Computed values

crystal	symmetry	case	functional	remark	result
Rh2O3(II)-type Al2O3	-	Pb-for-Al substitution, 1 in 16	r2SCAN+rVV10	doubtful: the cell isn't fully relaxed	net spin magnetic moment per cell 1 Bohr magnetons; maximum local spin moment 0.216 Bohr magnetons
cesium vanadium fluoride CsVF3	Pm-3m	neutral Cs-site vacancy, 40-atom cell	TASK	doubtful	net spin magnetic moment per cell 0.003 Bohr magnetons; maximum local spin moment 2.701 Bohr magnetons
In8N3P2As3	Pm	neutral P vacancy (site 2 of 2), 32-atom cell	r2SCAN+D3(BJ)-ATM	doubtful: the moment doesn't fit the electron count, so bands are partly filled on this k-mesh	net spin magnetic moment per cell 0.616 Bohr magnetons; maximum local spin moment 0.036 Bohr magnetons
lithium rhenium nitride Li5ReN4	Pmmn	Mo-for-Re substitution, 1 in 4	DFT-LDA	-	net spin magnetic moment per cell 1 Bohr magnetons; maximum local spin moment 0.112 Bohr magnetons
Na2SrSnI6	R3	neutral Na vacancy (site 1 of 2), 40-atom cell	BEEF-vdW	-	net spin magnetic moment per cell 0.998 Bohr magnetons; maximum local spin moment 0.052 Bohr magnetons
Si2CN4	Pc	Cr substituting for Si, 1 in 8	DFT (PBEsol)	doubtful: it relaxed to a cell whose proportions differ from the given one's by over 8%	net spin magnetic moment per cell 2 Bohr magnetons; maximum local spin moment 1.438 Bohr magnetons
BaCu3O4	Cmmm	Sb substituting for Cu (site 2 of 2), 1 in 12	SOGGA	-	net spin magnetic moment per cell 1.975 Bohr magnetons; maximum local spin moment 0.355 Bohr magnetons
RbNa2AcI6	R3	neutral I vacancy (3-fold site), 30-atom cell	DFT (PBEsol)	-	net spin magnetic moment per cell 1 Bohr magnetons; maximum local spin moment 0.110 Bohr magnetons
Rb2OsF2Cl4	C2/m	neutral F self-interstitial, 36-atom cell	r2SCAN meta-GGA	-	net spin magnetic moment per cell 9 Bohr magnetons; maximum local spin moment 1.272 Bohr magnetons
Ti4AlN3	P63/mmc	Fe substituting for Ti (6-fold site), 12.5% Fe	PBEsol+SOC	doubtful: the moment doesn't fit the electron count, so bands are partly filled on this k-mesh	net spin magnetic moment per cell 3.643 Bohr magnetons; maximum local spin moment 3.219 Bohr magnetons; maximum magnitude of the site-projected orbital moment 0.050 Bohr magnetons
delafossite CuGaO2	R-3m	Te-for-Cu substitution, 14.3% Te	r2SCAN meta-GGA	-	net spin magnetic moment per cell 1 Bohr magnetons; maximum local spin moment 0.186 Bohr magnetons
BaTlO6I	P312	neutral Tl self-interstitial, 27-atom cell	r2SCAN meta-GGA	-	net spin magnetic moment per cell 1 Bohr magnetons; maximum local spin moment 0.198 Bohr magnetons
cinnabar-type HgSe	P3_221	Mo-for-Hg substitution, 1 in 12	r2SCAN meta-GGA	doubtful: the moment doesn't fit the electron count, so bands are partly filled on this k-mesh	net spin magnetic moment per cell 2.333 Bohr magnetons; maximum local spin moment 1.995 Bohr magnetons
magnesium niobium oxide Mg3Nb6O11	P-3m1	Rh-for-Mg substitution (4-fold site), 1 in 6	vdW-DF-cx	-	net spin magnetic moment per cell 2.984 Bohr magnetons; maximum local spin moment 1.852 Bohr magnetons
In2NP	P3m1	C-for-N substitution (site 2 of 4), 1 in 12	HSE06 hybrid DFT	doubtful	net spin magnetic moment per cell 0.500 Bohr magnetons; maximum local spin moment 0.125 Bohr magnetons
Ga7AlP7As	Cm	neutral P vacancy (site 5 of 7), 32-atom cell	r2SCAN meta-GGA	doubtful	net spin magnetic moment per cell 0.111 Bohr magnetons; maximum local spin moment 0.024 Bohr magnetons